| Formula | System | Theory | Remark | Result |
|---|---|---|---|---|
| otherwise clean InAs(111)B-2×2 | reaction C2H5* → C2H5(g) (desorption of a radical) at a surface As adatom, with a bare neighbouring As atom, 1.92 nm² surface cell | rev-vdW-DF2//r2SCAN+rVV10 | not checked against measurements | energy change on desorption 0.94 eV |
| reaction CH3N(CH)CH2CH(CH3)O* + O* → CH3N(C)CH2CH(CH3)O* + OH* on the Ni(111) surface | - | rev-vdW-DF2 | this method missed its lab check; only an estimate, as no saddle converged | barrier height from the separately adsorbed reactants 0.67 eV |